Computed values

We ran PBE+U on Sr2TaVO7 (space group Cmcm) and found that its largest spin moment on one atom is 0.000 μB.